First-principles data

| crystal | symmetry | system | observed | theory | remark | result |
|---|---|---|---|---|---|---|
| Ba6SiGeO2 | I-42m | -3% axial strain in the [110] direction | - | mBEEF | - | V/N 30.6 A^3/atom |
| NaCl-type HgO | - | initial space group I4/mmm | HgO (montroydite, Pnma): formation enthalpy -21.71 kcal/mol, or -0.4707 eV/atom (red form) | RPA@r2SCAN | doubtful: it includes the strain energy of another functional's geometry | formation energy -0.27 eV per atom |
| Pt2NiAl4 | R-3m | - | - | r²SCAN | - | N(E) within ~0.2 eV of E_F 0.393 states/eV per atom; G_H 42.53 GPa; polycrystalline Young's modulus (Hill) 117.6 GPa; elastic constant C11 262.7 GPa; elastic constant C12 137.6 GPa; elastic constant C13 108.3 GPa |
| SrIn2O4 | C2/m | - | - | r2SCAN+D3(BJ) | - | In-site bond length averaged over the 4 nearest neighbours 2.202 Å |
| Cu2Ag6In | Immm | - | - | r²SCAN | - | formation energy 0.06 eV per atom |
| CaCu2Sn2 | Cmcm | - | - | HSEsol+SOC | doubtful: it includes the strain energy of another functional's geometry | relative energy E_rel (reference: C2/m structure) 43.39 meV per atom |
| PtCu6Al | P-6m2 | - | - | r2SCAN-L | doubtful | N(E) within ~0.2 eV of E_F 0.343 states/eV per atom |
| Pb2BiNbO6 | R3 | - | - | HLE17 | - | reciprocal of the direction-averaged inverse hole effective mass 0.762 m_e |